Relaxed structures from a DFT study of an As vacancy near the interface of Al2O3 on As-terminated GaAs(001)

They can include metastable forms and reference structures, such as a clean host or a free molecule. Learned potentials proposed many of the starting structures, and made any amorphous part.

A periodic cell (Al56As55Ga48H4O78, charge -1), relaxed in r2SCAN:
241
Lattice="11.3358 0 0 0 11.3358 0 -0.0883 -0.3394 31.3893" pbc="T T T"
As 9.559 3.471 0.215
As 3.614 3.574 0.285
As 1.132 6.588 0.304
As 0.847 0.437 0.402
As 7.499 7.348 0.352
H 0.062 5.531 0.523
As 10.288 10.06 0.574
As 4.826 10.186 0.744
As 6.537 0.624 0.935
Ga 8.523 5.346 1.496
Ga 11.152 2.542 1.744
Ga 2.692 5.312 1.736
Ga 5.351 2.719 1.781
Ga 0.009 8.106 1.847
Ga 5.853 8.221 1.922
Ga 2.73 11.051 1.915
Ga 8.542 10.976 2.112
As 7.029 4.009 3.059
As 4.199 6.779 3.108
As 1.303 3.901 3.217
As 9.814 6.729 3.173
As 4.1 1.201 3.31
As 1.411 9.521 3.285
As 9.896 1.178 3.367
As 7.107 9.584 3.493
Ga 8.373 2.617 4.645
Ga 11.231 5.335 4.628
Ga 5.617 5.37 4.561
Ga 2.697 2.571 4.732
Ga 2.81 8.103 4.684
Ga 11.309 10.987 4.693
Ga 5.577 11.093 4.725
Ga 8.503 8.082 4.77
As 4.197 3.987 6.046
As 1.342 1.089 6.115
As 7.009 1.192 6.104
As 9.803 3.979 6.104
As 1.318 6.726 6.081
As 7.003 6.71 6.105
As 4.189 9.588 6.072
As 9.897 9.573 6.106
Ga 11.23 2.515 7.487
Ga 5.605 2.63 7.548
Ga 2.768 5.347 7.495
Ga 5.609 8.182 7.505
Ga 2.777 11 7.504
Ga 8.445 11.029 7.465
Ga 8.406 5.349 7.602
Ga 11.232 8.133 7.561
As 4.199 1.123 8.872
As 9.842 1.099 8.914
As 1.334 3.916 8.894
As 4.187 6.75 8.896
As 1.35 9.567 8.889
As 7.058 9.602 8.879
As 9.733 6.82 9.049
As 6.95 4.046 9.072
Ga 2.769 2.488 10.308
Ga 8.381 2.495 10.321
Ga 11.267 5.372 10.298
Ga 2.788 8.179 10.287
Ga 5.622 11.022 10.254
Ga 11.28 10.971 10.298
Ga 5.579 5.583 10.622
Ga 8.225 8.217 10.618
As 4.361 9.462 11.639
As 1.443 0.964 11.676
As 7.09 1.006 11.75
As 4.187 3.893 11.707
As 9.873 3.891 11.695
As 1.424 6.679 11.716
As 9.902 9.584 11.749
Ga 6.143 7.661 12.145
Ga -0.032 2.374 13.027
Ga 5.678 2.504 13.05
Ga 11.297 8.066 13.066
Ga 2.943 10.881 13.106
Ga 2.854 5.289 13.206
Ga 8.491 10.905 13.258
Ga 8.732 5.016 13.527
As 4.515 6.816 14.277
As 1.388 3.719 14.441
As 6.983 9.311 14.393
As 1.444 9.428 14.431
As 9.985 1.031 14.548
As 4.316 1.101 14.466
As 7.025 3.777 14.708
As 9.979 6.723 14.706
Ga 3 8.095 15.756
Ga 5.739 10.957 15.793
Ga 5.488 5.313 15.944
Ga 0.171 10.909 15.878
Ga 2.852 2.42 15.955
Ga -0.034 4.978 15.95
Ga 8.48 8.24 16.043
Ga 8.588 2.329 16.118
As 2.035 6.02 16.943
As 3.76 10.117 17.109
As 9.62 10.091 17.103
As 1.915 0.539 17.369
As 3.77 4.278 17.387
As 7.072 0.884 17.506
As 10.131 3.562 17.529
As 7.05 6.672 17.467
H 5.942 1.942 17.662
H 1.601 6.318 18.369
Al 8.691 5.205 18.556
Al 10.072 9.821 19.368
Al 4.275 10.243 19.453
O 9.751 6.103 19.643
Al 6.416 7.376 19.684
O 10.933 8.31 19.936
O 5.105 8.723 20.002
O 5.321 0.279 20.065
O 8.188 4.342 20.136
O 8.455 10.126 20.102
O 2.615 10.292 20.15
Al 7.295 0.114 20.216
O 2.747 1.982 20.233
O 2.272 7.489 20.197
Al 1.513 0.551 20.367
O 5.495 3.24 20.407
O 5.151 6.246 20.437
Al 1.227 9.062 20.355
O 0.097 10.634 20.373
O 8.265 1.597 20.54
Al 4.462 1.783 20.546
O 0.282 1.942 20.593
O 0.375 4.623 20.582
Al 1.573 5.905 20.723
Al 3.974 7.55 20.683
Al 7.259 3.064 20.799
O 2.863 4.671 20.767
O 7.762 7.737 20.758
Al 1.553 3.258 20.893
Al 9.903 4.745 20.872
Al 9.608 7.409 20.869
Al 4.609 4.689 21.114
Al 9.998 1.645 21.257
Al 7.893 9.229 21.825
O 9.713 3.26 22.039
O 9.746 6.046 22.119
O 9.623 8.871 22.12
O 1.095 9.044 22.134
O 7.211 10.906 22.078
O 1.823 0.592 22.244
O 4.424 1.699 22.324
Al 10.95 10.088 22.338
O 10.149 0.362 22.448
O 1.367 6.361 22.449
O 3.792 7.709 22.42
O 7.025 2.929 22.581
O 1.509 3.435 22.846
O 4.845 4.529 22.843
Al 3.447 0.381 23.004
Al 2.096 7.903 22.986
O 4.178 10.23 22.959
O 6.708 8.507 23.152
Al 4.968 8.789 23.252
Al 5.46 2.623 23.428
Al 8.592 3.068 23.399
Al 1.387 1.781 23.504
Al 1.342 5.057 23.639
Al 7.507 0.217 23.709
Al 9.55 5.952 23.836
O 8.651 1.533 24.178
O 11.19 10.272 24.151
O 6.018 0.938 24.344
O 8.534 4.52 24.359
O 8.772 7.388 24.447
Al 10.049 0.371 24.457
O 2.767 1.135 24.474
O -0.007 1.716 24.504
O 8.647 10.404 24.531
Al 4.618 5.063 24.587
O 11.132 5.421 24.555
O 2.757 5.595 24.58
O 2.072 8.466 24.646
Al 6.764 7.659 24.811
O 4.992 3.33 24.948
O 4.943 8.22 24.926
O 6.321 5.926 25.021
Al 9.133 8.891 25.327
Al 0.785 9.499 25.371
Al 7.55 4.899 25.843
Al 3.495 8.991 25.785
O 4.255 10.586 25.935
Al 5.609 0.369 25.98
Al 2.856 0.541 26.166
Al -0.016 1.97 26.258
Al 10.845 5.088 26.34
O 7.593 8.508 26.263
O 10.736 8.756 26.286
Al 2.715 6.022 26.378
O 1.912 10.34 26.36
O 10.313 0.515 26.473
O 4.153 5.05 26.468
O 9.053 5.628 26.636
Al 4.757 3.4 26.729
O 10.63 3.452 26.684
O 4.447 1.516 26.816
O 1.67 1.834 26.82
O 6.981 0.062 26.918
O 6.589 3.855 26.97
O 1.095 5.622 26.964
O 3.153 7.681 26.953
Al 7.731 8.395 27.994
Al 11.121 8.728 28.104
Al 10.303 0.373 28.252
O 3.838 3.181 28.405
Al 8.872 5.624 28.415
O 7.459 6.728 28.516
Al 6.925 0.144 28.635
Al 1.592 2.332 28.564
O 9.417 8.635 28.622
Al 4.426 1.421 28.733
Al 6.819 3.575 28.75
O 1.023 7.632 28.675
O 0.188 10.396 28.656
O 11.106 1.854 28.776
Al 2.948 7.717 28.751
O 8.496 3.995 28.925
O 10.541 5.461 28.873
Al 1.025 5.739 28.905
O 5.117 -0.226 28.987
O 6.239 1.929 28.98
O 2.896 5.9 29.044
O 8.786 0.04 29.099
O 2.627 0.927 29.075
O 1.071 3.892 29.203
O 7.105 9.543 29.211
O 4.835 7.801 29.287
Al 10.526 3.582 29.399
O 5.676 4.878 29.408
O 2.924 9.442 29.37
Al 3.91 4.502 29.625
Al 1.738 10.767 29.581
Al 4.741 9.56 29.741
Al 6.116 6.587 29.754
Al 8.794 9.762 29.954
H 6.837 0.434 30.867

A periodic cell (Al56As55Ga48H4O78, charge -1), relaxed in r2SCAN:
241
Lattice="11.3358 0 0 0 11.3358 0 -0.0883 -0.3394 31.3893" pbc="T T T"
As 9.619 3.469 0.065
As 3.64 3.532 0.263
As 1.12 6.528 0.273
As 7.53 7.306 0.325
As 0.863 0.396 0.384
H 0.055 5.469 0.505
As 10.316 10.014 0.553
As 4.847 10.148 0.745
As 6.558 0.584 0.926
Ga 8.567 5.28 1.429
Ga 11.152 2.519 1.65
Ga 2.703 5.269 1.702
Ga 5.374 2.68 1.765
Ga 0.026 8.06 1.821
Ga 5.885 8.175 1.899
Ga 2.745 11.015 1.902
Ga 8.568 10.928 2.089
As 7.062 3.968 3.025
As 4.224 6.735 3.07
As 9.834 6.678 3.143
As 1.318 3.849 3.164
As 9.926 1.147 3.306
As 4.113 1.173 3.289
As 1.421 9.48 3.258
As 7.134 9.538 3.472
Ga 5.641 5.327 4.533
Ga 8.401 2.555 4.598
Ga 11.278 5.293 4.581
Ga 2.839 8.068 4.638
Ga 2.704 2.541 4.711
Ga -0.009 10.965 4.664
Ga 5.595 11.054 4.681
Ga 8.537 8.041 4.75
As 4.213 3.943 6.03
As 9.876 3.891 6.021
As 1.381 6.68 6.039
As 4.168 9.592 6.023
As 1.362 1.052 6.106
As 7.038 1.122 6.063
As 7.016 6.68 6.07
As 9.931 9.546 6.09
Ga 5.588 8.196 7.42
Ga 5.606 2.527 7.492
Ga 11.268 2.465 7.503
Ga 2.803 5.31 7.507
Ga 8.483 5.261 7.455
Ga -0.002 8.122 7.503
Ga 2.781 10.983 7.532
Ga 8.47 10.987 7.476
As 7.019 9.562 8.844
As 4.228 1.072 8.917
As 9.855 1.063 8.934
As 1.359 3.892 8.913
As 7.059 3.913 8.892
As 9.857 6.706 8.86
As 4.22 6.782 8.865
As 1.39 9.529 8.939
Ga 6.051 5.77 10.208
Ga 8.035 7.743 10.214
Ga 2.862 2.549 10.341
Ga 11.228 5.299 10.326
Ga 11.205 10.867 10.335
Ga 5.645 10.957 10.335
Ga 8.448 2.52 10.356
Ga 2.847 8.149 10.372
As 4.409 4.127 11.609
As 9.648 9.351 11.645
As 1.374 1.014 11.677
As 1.364 6.694 11.719
As 7.066 1.058 11.76
As 9.668 4.091 11.8
As 4.421 9.4 11.79
Ga 11.178 2.492 12.997
Ga 5.67 2.616 13.073
Ga 2.843 5.293 13.117
Ga 11.179 8.066 13.079
Ga 2.889 10.92 13.114
Ga 6.089 7.759 13.162
Ga 8.471 10.902 13.174
Ga 8.065 5.685 13.353
As 4.252 1.188 14.445
As 1.358 3.765 14.397
As 1.349 9.471 14.418
As 9.922 1.06 14.502
As 4.285 6.768 14.525
As 7.039 9.502 14.636
As 6.986 3.888 14.731
As 9.876 6.744 14.711
Ga 11.211 5.017 15.878
Ga 2.802 8.163 15.889
Ga 0.112 10.978 15.867
Ga 5.638 11.116 15.876
Ga 2.775 2.475 15.96
Ga 8.523 2.412 16.067
Ga 5.412 5.249 16.077
Ga 8.556 8.264 16.164
As 1.886 6.043 17.027
As 3.676 10.191 17.136
As 9.598 10.189 17.167
As 1.838 0.601 17.387
As 7.028 0.991 17.547
As 10.115 3.573 17.493
As 3.63 4.298 17.483
As 7.034 6.682 17.505
H 5.926 2.071 17.741
H 1.363 6.263 18.442
Al 8.693 5.21 18.573
Al 10.05 9.843 19.414
Al 4.24 10.254 19.478
O 9.737 6.111 19.681
Al 6.406 7.385 19.716
O 10.91 8.326 19.964
O 5.073 8.732 20.017
O 5.297 0.281 20.089
O 8.187 4.336 20.15
O 8.419 10.127 20.128
Al 7.27 0.125 20.243
O 2.247 7.498 20.233
O 2.579 10.309 20.176
O 2.725 1.986 20.265
Al 1.48 0.568 20.395
O 5.477 3.243 20.421
Al 1.201 9.071 20.393
O 0.066 10.65 20.431
O 5.134 6.254 20.459
O 8.257 1.598 20.558
Al 4.441 1.788 20.565
O 0.259 1.958 20.605
O 0.354 4.627 20.617
Al 3.952 7.552 20.704
Al 7.244 3.064 20.805
O 2.841 4.682 20.81
Al 1.547 5.912 20.756
O 7.749 7.742 20.798
Al 1.534 3.266 20.928
Al 9.886 4.754 20.908
Al 9.596 7.418 20.91
Al 4.592 4.694 21.127
Al 9.983 1.658 21.278
Al 7.88 9.245 21.848
O 9.698 3.267 22.064
O 7.2 10.923 22.106
O 9.741 6.052 22.164
O 9.613 8.902 22.153
O 1.074 9.053 22.172
O 1.773 0.614 22.279
O 4.4 1.695 22.341
O 3.775 7.713 22.442
Al 10.943 10.125 22.375
O 10.142 0.405 22.498
O 1.33 6.365 22.489
O 7.009 2.909 22.587
O 4.847 4.526 22.849
O 1.483 3.439 22.881
Al 3.403 0.388 23.016
Al 2.079 7.905 23.012
O 4.139 10.238 22.976
O 6.69 8.527 23.168
Al 4.947 8.805 23.266
Al 5.447 2.608 23.438
Al 8.57 3.062 23.411
Al 1.346 1.795 23.561
Al 7.51 0.225 23.735
Al 1.314 5.057 23.681
Al 9.54 5.935 23.885
O 8.634 1.549 24.229
O 11.208 10.331 24.186
O 6.014 0.938 24.363
O 8.499 4.51 24.366
Al 10.046 0.409 24.521
O 2.743 1.132 24.495
O 8.756 7.387 24.456
O -0.034 1.799 24.601
Al 4.603 5.057 24.582
O 11.105 5.371 24.635
O 2.758 5.604 24.58
O 8.654 10.416 24.556
O 2.062 8.471 24.672
Al 6.746 7.663 24.814
O 4.953 3.32 24.946
O 4.931 8.232 24.938
O 6.292 5.93 25.018
Al 9.12 8.89 25.331
Al 0.783 9.514 25.392
Al 7.508 4.892 25.835
Al 3.49 8.999 25.802
Al 5.616 0.365 25.997
O 4.255 10.591 25.956
Al 2.858 0.545 26.183
O 7.575 8.518 26.261
O 10.73 8.748 26.286
Al -0.019 1.987 26.378
Al 2.73 6.033 26.371
O 1.913 10.345 26.388
O 10.304 0.518 26.502
O 4.15 5.042 26.479
Al 10.827 5.116 26.465
O 9 5.623 26.61
Al 4.732 3.387 26.723
O 4.461 1.515 26.835
O 1.704 1.867 26.82
O 6.99 0.058 26.934
O 10.62 3.468 26.947
O 6.561 3.834 26.958
O 1.133 5.617 26.961
O 3.169 7.681 26.964
Al 7.712 8.402 27.988
Al 11.117 8.688 28.105
Al 10.329 0.32 28.273
O 3.767 3.157 28.416
Al 8.84 5.657 28.391
O 7.425 6.736 28.494
Al 1.712 2.357 28.567
O 9.407 8.605 28.614
Al 6.941 0.137 28.651
Al 4.443 1.401 28.748
O 11.197 1.778 28.734
Al 6.817 3.572 28.733
O 10.551 5.511 28.689
O 1.042 7.623 28.679
O 0.196 10.346 28.658
Al 2.964 7.709 28.758
O 8.489 4.018 28.874
Al 1.046 5.741 28.907
O 5.139 -0.237 28.999
O 6.239 1.931 28.988
O 8.803 0.014 29.113
O 2.658 0.891 29.067
Al 10.54 3.543 29.098
O 1.067 3.897 29.146
O 2.913 5.899 29.069
O 7.106 9.534 29.223
O 4.845 7.791 29.29
O 5.668 4.862 29.389
O 2.943 9.43 29.372
Al 3.909 4.492 29.63
Al 1.749 10.745 29.564
Al 6.109 6.571 29.748
Al 4.758 9.548 29.745
Al 8.799 9.728 29.961
H 6.849 0.405 30.856

A periodic cell (Al56As55Ga48H4O78, charge +1), relaxed in r2SCAN:
241
Lattice="11.3358 0 0 0 11.3358 0 -0.0883 -0.3394 31.3893" pbc="T T T"
As 9.629 3.508 0.069
As 3.623 3.565 0.293
As 1.12 6.573 0.279
As 7.525 7.342 0.34
As 0.865 0.433 0.389
H 0.054 5.517 0.524
As 10.314 10.059 0.574
As 4.846 10.192 0.749
As 6.556 0.626 0.929
Ga 8.575 5.321 1.415
Ga 11.164 2.563 1.644
Ga 2.697 5.32 1.707
Ga 5.374 2.716 1.767
Ga 0.033 8.108 1.823
Ga 5.887 8.231 1.905
Ga 2.752 11.062 1.901
Ga 8.568 10.987 2.094
As 7.068 4.013 3.021
As 9.84 6.723 3.144
As 4.229 6.786 3.072
As 1.314 3.902 3.184
As 4.12 1.212 3.306
As 9.931 1.208 3.313
As 1.435 9.527 3.267
As 7.133 9.602 3.482
Ga 5.643 5.37 4.508
Ga 8.41 2.626 4.593
Ga 11.268 5.345 4.589
Ga 2.867 8.125 4.633
Ga 0.005 11.022 4.639
Ga 2.716 2.596 4.705
Ga 8.539 8.091 4.722
Ga 5.604 11.113 4.704
As 4.23 4.003 6.032
As 1.41 6.727 6.032
As 1.371 1.106 6.094
As 7.035 1.227 6.085
As 9.843 3.976 6.064
As 7.025 6.723 6.053
As 4.213 9.614 6.059
As 9.928 9.601 6.058
Ga 0.03 8.191 7.424
Ga 5.618 8.166 7.441
Ga 8.489 11.078 7.406
Ga 11.265 2.528 7.459
Ga 5.63 2.662 7.54
Ga 8.404 5.326 7.502
Ga 2.83 5.362 7.499
Ga 2.811 11.038 7.486
As 9.917 6.74 8.837
As 7.023 9.651 8.815
As 4.245 1.138 8.88
As 9.855 1.131 8.895
As 1.376 3.927 8.875
As 4.234 6.803 8.927
As 1.379 9.604 8.872
As 6.988 4.102 9.069
Ga 8.718 8.45 10.009
Ga 2.833 2.548 10.293
Ga 8.405 2.533 10.303
Ga -0.008 5.355 10.306
Ga 2.791 8.217 10.286
Ga 11.305 11.021 10.265
Ga 5.639 11.05 10.309
Ga 5.698 5.719 10.626
As 1.431 1.044 11.661
As 7.09 1.069 11.748
As 9.855 3.942 11.691
As 4.263 4.005 11.707
As 1.431 6.71 11.71
As 4.281 9.551 11.676
As 9.9 9.585 11.751
Ga 5.767 7.811 12.692
Ga 11.259 2.404 13.019
Ga 5.666 2.552 13.07
Ga 11.291 8.047 13.085
Ga 2.861 10.96 13.118
Ga 2.798 5.271 13.196
Ga 8.442 10.936 13.218
Ga 8.674 5.059 13.505
As 4.27 1.147 14.449
As 1.354 3.723 14.442
As 4.337 6.775 14.436
As 6.994 9.331 14.419
As 1.389 9.468 14.431
As 9.945 1.033 14.522
As 6.999 3.817 14.718
As 9.946 6.73 14.699
Ga 5.67 10.994 15.779
Ga 11.259 4.982 15.945
Ga 2.875 8.155 15.855
Ga 0.117 10.93 15.892
Ga 2.817 2.445 15.975
Ga 5.485 5.311 16.031
Ga 8.545 2.337 16.101
Ga 8.485 8.216 16.09
As 1.958 6.049 16.971
As 9.573 10.104 17.121
As 3.72 10.157 17.128
As 1.868 0.568 17.368
As 3.711 4.306 17.42
As 7.022 0.898 17.462
As 10.109 3.549 17.509
As 7.046 6.671 17.5
H 5.886 1.958 17.571
H 1.508 6.345 18.383
Al 8.69 5.187 18.591
Al 10.032 9.816 19.405
Al 4.248 10.238 19.492
O 9.737 6.089 19.681
Al 6.393 7.373 19.727
O 10.898 8.307 19.948
O 5.067 8.709 20.011
O 5.318 0.268 20.082
O 8.177 4.32 20.146
O 8.406 10.11 20.111
O 2.233 7.468 20.226
O 2.578 10.289 20.159
Al 7.262 0.092 20.312
O 2.725 1.961 20.255
Al 1.478 0.546 20.418
O 5.474 3.224 20.41
O 5.127 6.235 20.446
Al 1.189 9.053 20.386
O 0.065 10.633 20.388
O 8.24 1.577 20.537
Al 4.44 1.771 20.573
O 0.257 1.939 20.598
O 0.355 4.611 20.612
Al 3.939 7.531 20.706
Al 7.239 3.048 20.811
O 2.843 4.661 20.798
Al 1.548 5.889 20.79
O 7.748 7.722 20.788
Al 1.532 3.246 20.933
Al 9.887 4.736 20.92
Al 9.597 7.398 20.912
Al 4.592 4.675 21.131
Al 9.978 1.636 21.272
Al 7.873 9.205 21.873
O 9.686 3.244 22.053
O 9.61 8.879 22.145
O 7.208 10.893 22.123
O 9.74 6.035 22.167
O 1.066 9.039 22.162
O 1.774 0.597 22.282
O 4.398 1.68 22.343
O 3.764 7.697 22.44
Al 10.933 10.102 22.391
O 10.139 0.38 22.484
O 1.325 6.351 22.506
O 7.008 2.885 22.587
O 4.848 4.509 22.848
O 1.481 3.426 22.879
O 4.152 10.225 22.934
Al 3.408 0.37 23.025
Al 2.071 7.896 23.021
O 6.682 8.499 23.166
Al 4.94 8.789 23.268
Al 5.446 2.591 23.445
Al 8.568 3.044 23.415
Al 1.346 1.782 23.566
Al 1.312 5.041 23.701
Al 7.512 0.205 23.757
Al 9.537 5.921 23.894
O 8.638 1.53 24.229
O 11.211 10.321 24.19
O 6.011 0.923 24.363
O 8.494 4.494 24.363
Al 10.048 0.394 24.54
O 2.741 1.117 24.497
O 8.754 7.378 24.457
O -0.036 1.79 24.603
Al 4.605 5.044 24.585
O 11.101 5.356 24.644
O 2.763 5.594 24.582
O 8.659 10.396 24.563
O 2.063 8.472 24.675
Al 6.741 7.649 24.825
O 4.928 8.226 24.94
O 4.958 3.308 24.95
O 6.287 5.917 25.017
Al 9.117 8.87 25.349
Al 0.782 9.509 25.405
Al 7.502 4.877 25.834
Al 3.49 8.992 25.812
O 4.25 10.587 25.947
Al 5.611 0.357 26.001
Al 2.854 0.538 26.188
O 7.572 8.502 26.273
O 10.729 8.74 26.296
Al -0.017 1.984 26.382
Al 2.738 6.027 26.374
O 1.911 10.339 26.404
O 10.307 0.511 26.506
O 4.152 5.032 26.484
Al 10.824 5.116 26.479
O 8.989 5.613 26.606
Al 4.734 3.379 26.728
O 4.458 1.509 26.84
O 1.705 1.865 26.824
O 6.991 0.05 26.931
O 10.62 3.463 26.962
O 6.559 3.826 26.966
O 1.141 5.609 26.957
O 3.174 7.675 26.973
Al 7.711 8.4 28.002
Al 11.118 8.684 28.115
Al 10.33 0.318 28.279
O 3.77 3.152 28.431
Al 8.836 5.652 28.385
O 7.429 6.735 28.514
Al 6.943 0.134 28.647
Al 1.717 2.358 28.571
O 9.408 8.607 28.629
Al 4.445 1.395 28.747
O 11.198 1.775 28.742
Al 6.819 3.567 28.74
O 10.553 5.515 28.662
O 1.044 7.619 28.682
O 0.194 10.342 28.675
Al 2.963 7.707 28.768
O 8.494 4.014 28.88
Al 1.051 5.738 28.89
O 5.14 -0.242 28.996
O 6.24 1.926 28.994
O 8.802 0.019 29.119
O 2.661 0.894 29.079
Al 10.54 3.539 29.07
O 1.065 3.898 29.149
O 2.913 5.896 29.078
O 7.108 9.536 29.236
O 4.844 7.791 29.308
O 5.673 4.859 29.41
O 2.942 9.429 29.387
Al 3.911 4.493 29.636
Al 1.75 10.747 29.565
Al 4.757 9.55 29.748
Al 6.109 6.571 29.759
Al 8.801 9.735 29.965
H 6.845 0.45 30.863

A periodic cell (Al56As55Ga48H4O78, charge +2, net moment 1 μB), relaxed in r2SCAN:
241
Lattice="11.3358 0 0 0 11.3358 0 -0.0883 -0.3394 31.3893" pbc="T T T"
As 9.621 3.478 0.053
As 3.619 3.535 0.283
As 1.115 6.545 0.275
As 7.528 7.312 0.323
As 0.863 0.41 0.379
H 0.047 5.492 0.522
As 10.315 10.036 0.562
As 4.847 10.165 0.738
As 6.554 0.601 0.921
Ga 8.569 5.291 1.383
Ga 11.161 2.526 1.613
Ga 5.37 2.686 1.746
Ga 2.692 5.287 1.688
Ga 0.03 8.085 1.806
Ga 5.887 8.193 1.873
Ga 2.749 11.031 1.878
Ga 8.566 10.961 2.074
As 7.065 3.984 2.997
As 4.221 6.758 3.048
As 9.832 6.694 3.116
As 1.307 3.865 3.155
As 4.114 1.179 3.284
As 9.931 1.179 3.294
As 1.431 9.502 3.251
As 7.134 9.557 3.448
Ga 5.633 5.336 4.466
Ga 11.256 5.308 4.539
Ga 8.406 2.596 4.555
Ga 2.859 8.092 4.604
Ga -0.001 10.993 4.618
Ga 5.592 11.054 4.644
Ga 2.699 2.555 4.669
Ga 8.549 8.068 4.692
As 7.043 1.142 6.01
As 9.847 3.942 6.028
As 4.214 3.968 5.988
As 1.375 6.704 5.99
As 7.02 6.698 6.01
As 4.203 9.582 6.032
As 9.93 9.57 6.047
As 1.363 1.073 6.079
Ga 5.598 2.53 7.399
Ga 11.258 2.498 7.433
Ga 2.776 5.322 7.421
Ga 8.434 5.336 7.428
Ga 0.02 8.161 7.419
Ga 5.65 8.163 7.386
Ga 8.487 11.037 7.39
Ga 2.796 10.995 7.463
As 4.225 1.105 8.848
As 9.89 6.732 8.84
As 4.182 6.815 8.831
As 7.019 9.625 8.815
As 9.866 1.088 8.877
As 1.359 3.907 8.854
As 7.064 3.901 8.865
As 1.39 9.561 8.876
Ga 5.377 5.134 10.032
Ga 8.674 8.411 10.059
Ga 2.775 2.481 10.259
Ga 8.443 2.473 10.312
Ga -0.027 5.338 10.28
Ga 2.788 8.183 10.323
Ga 11.297 10.979 10.257
Ga 5.645 11.054 10.277
As 1.384 1.037 11.664
As 7.085 1.058 11.744
As 4.2 3.923 11.719
As 9.825 3.969 11.681
As 1.393 6.712 11.705
As 4.258 9.604 11.666
As 9.88 9.582 11.763
Ga 11.254 2.458 13.01
Ga 5.728 8.224 13.049
Ga 5.699 2.55 13.084
Ga 11.287 8.079 13.105
Ga 2.84 11.007 13.13
Ga 2.797 5.334 13.172
Ga 8.484 10.997 13.232
Ga 8.639 5.151 13.47
As 1.366 3.776 14.421
As 1.394 9.497 14.441
As 9.97 1.09 14.532
As 4.257 1.195 14.455
As 4.34 6.805 14.457
As 7.061 9.533 14.611
As 7.004 3.872 14.697
As 9.937 6.774 14.706
Ga 11.266 5.034 15.929
Ga 2.877 8.2 15.884
Ga 0.131 10.971 15.906
Ga 5.663 11.151 15.881
Ga 2.806 2.497 15.976
Ga 5.5 5.341 16.05
Ga 8.561 2.406 16.091
Ga 8.53 8.247 16.178
As 1.958 6.093 16.974
As 3.727 10.21 17.147
As 9.59 10.169 17.155
As 1.873 0.618 17.374
As 3.708 4.349 17.424
As 7.03 1.05 17.509
As 10.142 3.588 17.491
As 7.062 6.688 17.518
H 5.939 2.15 17.628
H 1.495 6.385 18.38
Al 8.71 5.195 18.603
Al 10.029 9.843 19.44
Al 4.249 10.252 19.52
O 9.747 6.098 19.694
Al 6.391 7.386 19.747
O 10.893 8.325 19.95
O 5.062 8.715 20.016
O 5.331 0.278 20.099
O 8.196 4.315 20.143
O 8.391 10.124 20.118
O 2.229 7.472 20.232
O 2.572 10.3 20.162
O 2.729 1.964 20.265
Al 7.262 0.103 20.377
O 5.479 3.237 20.422
Al 1.186 9.059 20.398
O 0.066 10.646 20.412
Al 1.48 0.555 20.451
O 5.128 6.244 20.453
O 8.246 1.584 20.568
Al 4.446 1.783 20.59
O 0.26 1.948 20.614
O 0.36 4.616 20.62
Al 3.935 7.536 20.716
Al 7.245 3.058 20.825
O 2.848 4.667 20.807
Al 1.551 5.893 20.808
O 7.751 7.729 20.799
Al 1.538 3.252 20.949
Al 9.895 4.744 20.939
Al 9.602 7.408 20.923
Al 4.597 4.685 21.148
Al 9.985 1.647 21.299
Al 7.872 9.201 21.901
O 9.691 3.256 22.072
O 9.741 6.045 22.177
O 9.613 8.89 22.151
O 1.066 9.04 22.172
O 7.214 10.892 22.157
O 1.782 0.602 22.299
O 4.402 1.69 22.356
O 3.761 7.701 22.448
Al 10.939 10.109 22.411
O 10.145 0.387 22.503
O 1.324 6.355 22.519
O 7.011 2.897 22.6
O 1.488 3.429 22.889
O 4.853 4.522 22.862
O 4.168 10.233 22.913
Al 3.418 0.374 23.04
Al 2.07 7.899 23.035
O 6.679 8.494 23.175
Al 4.937 8.793 23.277
Al 8.571 3.05 23.432
Al 5.45 2.599 23.458
Al 1.353 1.787 23.585
Al 1.314 5.043 23.713
Al 7.517 0.21 23.788
Al 9.536 5.926 23.904
O 8.642 1.536 24.247
O 11.22 10.329 24.204
O 6.011 0.93 24.375
O 8.493 4.501 24.376
O 2.748 1.116 24.51
O 8.753 7.383 24.464
Al 10.054 0.4 24.555
O -0.032 1.798 24.616
Al 4.604 5.05 24.599
O 11.101 5.355 24.65
O 2.762 5.599 24.594
O 8.667 10.397 24.577
O 2.065 8.482 24.685
Al 6.737 7.649 24.835
O 4.925 8.227 24.948
O 4.947 3.311 24.958
O 6.285 5.919 25.033
Al 9.117 8.87 25.361
Al 0.784 9.514 25.421
Al 7.502 4.88 25.848
Al 3.49 8.989 25.824
O 4.249 10.585 25.947
Al 5.609 0.357 26.008
Al 2.855 0.537 26.2
O 7.568 8.503 26.278
O 10.73 8.738 26.303
Al -0.014 1.984 26.397
Al 2.733 6.024 26.385
O 1.912 10.339 26.427
O 10.309 0.51 26.511
O 4.149 5.031 26.499
Al 10.822 5.113 26.478
O 8.994 5.615 26.616
Al 4.729 3.377 26.734
O 4.459 1.505 26.848
O 1.71 1.867 26.829
O 6.993 0.046 26.93
O 10.618 3.463 26.975
O 6.556 3.821 26.97
O 1.134 5.607 26.967
O 3.169 7.671 26.98
Al 7.705 8.389 28.005
Al 11.114 8.673 28.12
Al 10.33 0.313 28.281
O 3.757 3.142 28.435
Al 8.837 5.647 28.396
O 7.422 6.723 28.509
Al 6.943 0.13 28.646
Al 1.729 2.358 28.574
O 9.403 8.593 28.631
O 11.203 1.767 28.74
Al 6.818 3.559 28.741
O 10.55 5.507 28.687
O 1.041 7.612 28.694
O 0.187 10.332 28.679
Al 4.445 1.387 28.751
Al 2.959 7.7 28.773
O 8.489 4.009 28.885
Al 1.046 5.731 28.898
O 5.142 -0.249 28.994
O 6.238 1.919 29.001
O 8.801 0.012 29.121
O 2.662 0.884 29.081
Al 10.544 3.534 29.059
O 2.908 5.89 29.087
O 1.067 3.892 29.157
O 7.105 9.527 29.24
O 4.843 7.78 29.304
O 5.665 4.845 29.411
O 2.944 9.422 29.387
Al 1.751 10.737 29.549
Al 3.904 4.484 29.634
Al 6.102 6.556 29.747
Al 4.762 9.538 29.736
Al 8.801 9.728 29.956
H 6.839 0.434 30.857
